Simulation summary

PET-OMAD-S+D3(BJ) (machine-learned potential) run on Ga3Te2Se (C2/m) finished: Voigt–Reuss–Hill shear modulus = 18.09 GPa, Hill Young's modulus EH = 45.25 GPa, ν (Hill average) = 0.251